According to DFT-HSE06, P$_{2}$PtSi$_{4}$ in Cm has a calculated least direct gap of 1.33 eV, a density of 5.12 g/cm³ and an energy above competing phases of 28 meV/atom.

According to DFT-r2SCAN, Ac$_{4}$Lu$_{3}$O$_{12}$Y in P$\bar{1}$ has a volume of 15.5 Å³ per atom.

At the DFT-r2SCAN level, Nb$_{4}$NiS$_{8}$ in P6$_{3}$/mmc shows a density of 4.91 g/cm³, an energy above competing phases of -8 meV/atom, a cohesive energy of 5.36 eV/atom and a states at Fermi level of 0.31 per eV per atom.

According to DFT-r2SCAN, AsFeSe in Pmn2$_{1}$ has a volume of 16.3 Å³ per atom.

According to r²SCAN+rVV10, Ca2Mg2As2O in I4/mmm has a volume of 18.8 Å³ per atom.

According to DFT-r2SCAN, F$_{3}$Na$_{4}$O$_{2}$Sc in R$\bar{3}$m has a formation energy of -3.01 eV per atom.

According to DFT-r2SCAN, B$_{3}$FeMo in Cmcm has a largest atomic moment of 1.56 μB, a magnetisation of 0.00 T, a size of the spin polarisation at Fermi level of 0.0 % and a lead of parallel spins over the best other order of -54 meV per magnetic atom.

At the r²SCAN+rVV10 level, BOF in P42/m shows a net magnetic moment of 0.00 μB per atom.

According to DFT-PBE, AsCsMg in P4/nmm has a volume of 32.3 Å³ per atom.

According to DFT-r2SCAN, CsAuAs in Cmce has a formation energy of -0.53 eV per atom.

At the DFT-r2SCAN level, AsCaFMgO$_{4}$ in C2/c shows a calculated band gap of 5.11 eV.

According to DFT-PBE, rhombohedral perovskite AlO$_{3}$Pr has a density of 6.50 g/cm³ and an energy above competing phases of -57 meV/atom.

According to DFT-PBE, CaHfO$_{5}$Si in P$\bar{1}$ has a formation energy of -3.18 eV per atom.

At the DD-RSH-CAM with spin-orbit coupling level, defect chalcopyrite CdGa$_{2}$S$_{4}$ in I$\bar{4}$ shows a calculated excess of the least direct gap over the band gap by DD-RSH-CAM of 0.00 eV.

According to DFT-r2SCAN, K2Li4UO6 in P-3m1 has a calculated least direct gap of 2.50 eV.

According to DFT-r2SCAN, BaNiC2 in I-4m2 has a net magnetic moment of 0.00 μB per atom.

According to r²SCAN linear response, Monte Carlo, PSe$_{3}$V in R$\bar{3}$ has a Néel temperature by linear response of 265 K.

At the a learned potential (on structures that it relaxed and DFT didn't) level, lithium cobalt arsenate in C2 (ion: Li, by: vacancy, directions: 1) shows a migration barrier for Li by vacancies along the easiest path, by a learned potential of 0.62 eV.

At the DFT-r2SCAN level, AlBBaF$_{2}$O$_{3}$ in P6$_{3}$/m shows a density of 4.47 g/cm³, an energy above competing phases of -21 meV/atom and a cohesive energy of 6.21 eV/atom.

According to HSE06 under pressure (with r²SCAN+rVV10's cells and pressures), Cl$_{3}$CsIn in Fm$\bar{3}$m has a HSE06 gap's slope with the logarithm of the volume of 6.85 eV and a least direct HSE06 gap's slope with the logarithm of the volume of 5.85 eV.

At the DFT-HSE06 level, HgO$_{2}$Rb$_{2}$ in P4$_{2}$/mcm shows a calculated least direct gap of 3.43 eV.

According to DFT-r2SCAN, Fe$_{3}$La$_{3}$Mn$_{2}$O$_{12}$ in R3 has a formation energy of -2.58 eV per atom.

At the r²SCAN+rVV10 level, BaPdS6 in P42/m shows a density of 3.62 g/cm³, an energy above competing phases of 51 meV/atom and a cohesive energy of 3.88 eV/atom.

At the r²SCAN+rVV10 level, As$_{2}$Be$_{3}$Mn$_{4}$Te$_{4}$ in P$\bar{4}$m2 shows a formation energy of -0.40 eV per atom.